DFT results

compound  symmetry  method  result
TlAlBr4  Pnna  r2SCAN+rVV10  fraction of thallium s states at the valence band edge 21 %
HgTh₂N₂S₂  C2/m  HSE06  calculated E_g (direct) 2.71 eV
AgZnAs  F-43m  HSE06  calculated band gap 0.00 eV
Ni₃Zn₂Si  P-3m1  r2SCAN  magnetic moment per atom 0.00 Bohr magnetons per atom